Computed values

crystal	system	theory	remark	result
pristine (1̄11) facet of monoclinic-phase ZrO₂	ordered monolayer of the carboxylic acid C8H8O2 (R-COOH → RCOO* + H*, R = benzyl, H* on a surface anion)	r2SCAN+rVV10 on rev-vdW-DF2 geometries	not checked against measurements; a small difference, which magnifies errors	ΔE per added molecule (2.25 → 4.51 molecules/nm², ΔE < 0 favorable) -1.6 eV
bare tetragonal W2N(001), of the β-Mo2N type	ordered monolayer of the amine C18H39N (R-NH2 → RNH2*, R = octadecyl)	rev-vdW-DF2	not checked against measurements; the uncoated surface has a lower, rebuilt form; a small difference, which magnifies errors	ΔE per added molecule (3.64 → 5.46 molecules/nm², ΔE < 0 favorable) -2.3 eV
clean TiO₂ anatase (101)	ordered monolayer of the phosphonic acid C12H24F3O3P (R-PO(OH)2 → RPO3H* + H*, R = 12,12,12-trifluorododecyl, H* on a surface anion)	BEEF-vdW on rev-vdW-DF2 geometries	not checked against measurements; a small difference, which magnifies errors; at one density or more, protons moved, so the layer isn't quite the equation's product	ΔE per added molecule (3.45 → 3.88 molecules/nm², ΔE < 0 favorable) -1.9 eV
bare Ti(0001) substrate	ordered monolayer of the phosphonic acid C8H19O3P (R-PO(OH)2 → RPO3H* + ½ H2, R = octyl)	rev-vdW-DF2	not checked against measurements; r2SCAN+rVV10's magnetism here may be an artefact; a small difference, which magnifies errors; at one density or more, a packing with broken molecules is lower, so the layer may not last; at one density or more, without spin, though the layer may be magnetic; at one density or more, a packing that reacted further is lower, so the layer may not last	ΔE per added molecule (3.37 → 3.85 molecules/nm², ΔE < 0 favorable) -3.8 eV
bare tetragonal SrTiO3(001), TiO2-ended	ordered monolayer of the amine C4H11N (R-NH2 → RNH2*, R = butyl)	rev-vdW-DF2	not checked against measurements; a small difference, which magnifies errors	ΔE per added molecule (3.30 → 4.95 molecules/nm², ΔE < 0 favorable) -1.0 eV
Si(110), with one H on each top Si atom	ordered monolayer of the alkyne C12H5F17 (Si-H* + R-C≡CH → Si-CH=CHR*, R = 1H,1H,2H,2H-perfluorodecyl)	r2SCAN+rVV10 on rev-vdW-DF2 geometries	not checked against measurements; a small difference, which magnifies errors	ΔE per added molecule (2.39 → 3.19 molecules/nm², ΔE < 0 favorable) -3.1 eV
hydroxylated rutile SnO2(110), with 4.7 terminal OH and 4.7 bridging OH per nm²	ordered monolayer of the silanetriol C6H8O3Si (O-H* + R-Si(OH)3 → O-Si(OH)2R* + H2O, R = phenyl)	rev-vdW-DF2	not checked against measurements; sensitive to the slab's thickness; the silanes aren't cross-linked; a small difference, which magnifies errors; at one density or more, includes a rearrangement of the surface	ΔE per added molecule (3.11 → 4.66 molecules/nm², ΔE < 0 favorable) 0.2 eV
bare Ta(110) substrate	ordered monolayer of the alkyne C20H38 (R-C≡CH → RCC* + ½ H2, R = octadecyl)	optB88-vdW on rev-vdW-DF2 geometries	not checked against measurements; a small difference, which magnifies errors	ΔE per added molecule (3.72 → 4.35 molecules/nm², ΔE < 0 favorable) -5.9 eV; ΔE per added molecule (4.35 → 5.21 molecules/nm², ΔE < 0 favorable) -5.4 eV
bare CoSi2(111), ending in a Si-Co-Si trilayer	ordered monolayer of the carboxylic acid C9H18O2 (R-COOH → RCOO* + ½ H2, R = octyl)	optB88-vdW on rev-vdW-DF2 geometries	not checked against measurements; a small difference, which magnifies errors; at one density or more, includes a rearrangement of the surface	ΔE per added molecule (4.10 → 5.47 molecules/nm², ΔE < 0 favorable) 1.3 eV
bare Ag(111) substrate	ordered monolayer of the thiol C11H22S (R-SH → RS* + ½ H2, R = undec-10-enyl)	r2SCAN+rVV10 on rev-vdW-DF2 geometries	not checked against measurements; without the metal adatoms that real thiolates bind; a small difference, which magnifies errors	ΔE per added molecule (3.97 → 4.63 molecules/nm², ΔE < 0 favorable) -1.7 eV; ΔE per added molecule (4.63 → 5.56 molecules/nm², ΔE < 0 favorable) -1.1 eV
unfunctionalized TiC(100)	ordered monolayer of the amine C4H11N (R-NH2 → RNH2*, R = butyl)	BEEF-vdW on rev-vdW-DF2 geometries	not checked against measurements; a small difference, which magnifies errors	ΔE per added molecule (3.57 → 4.29 molecules/nm², ΔE < 0 favorable) -0.6 eV; ΔE per added molecule (4.29 → 5.36 molecules/nm², ΔE < 0 favorable) -0.6 eV
bare Ru(0001) substrate	ordered monolayer of the phosphonic acid C10H6F17O3P (R-PO(OH)2 → RPO3H* + ½ H2, R = 1H,1H,2H,2H-perfluorodecyl)	BEEF-vdW on rev-vdW-DF2 geometries	not checked against measurements; a small difference, which magnifies errors	ΔE per added molecule (2.27 → 2.65 molecules/nm², ΔE < 0 favorable) -3.5 eV; ΔE per added molecule (2.65 → 3.17 molecules/nm², ΔE < 0 favorable) -3.0 eV